| Formula | Case | Functional | Remark | d_Ti-H [Å] | Smallest bond length d(Ti–N) [Å] | Longest Ti-N bond distance [Å] |
|---|---|---|---|---|---|---|
| pristine TiN(100) | surface Ti atom (bonded to H and 5 N; 0.1 Å below the adsorbate-free surface's top heavy atom; one of 2 alike) beside intact adsorbed SiH3Cl, coverage 0.86 × 10¹⁴ cm⁻² | r2SCAN+rVV10 | at best metastable, as a reacted form is lower | 1.96 | 2.05 | 2.17 |